First-principles data

r2SCAN predicts that BN in the cubic F-43m structure with 6.25% of the N atoms replaced by Ge (5.3×10²¹ cm⁻³) (periodic dopant array, charge state q = 0, cell fixed to the undoped r2SCAN lattice, local symmetry -43m, no SOC) (remark: not checked against measurements; another form is close in energy, and other methods may prefer it; its carriers are neither clearly free nor bound; the valence band edge is ill-defined) has a calculated ε̄_p(min) − E_V of the in-gap Ge p level, minority spin of 1.85 eV, a calculated E_min − E_VBM of the minority-spin Ge p in-gap band of 1.46 eV, a calculated E_top of the minority-spin Ge p gap level − E_VBM of 2.33 eV, an occupancy of the minority-spin in-gap Ge p level of 70 % and a Ge projection of the minority-spin Ge p-like in-gap band of 35 %.